According to AM05, monoclinic Zr2SnGeSi2N8 (Pm, No. 6) (remark: doubtful: it includes the strain energy of another functional's geometry) has a mixing enthalpy with respect to Pm Sn3GeSi2N8 and Pm Zr3GeSi2N8 of -2.166 meV/atom.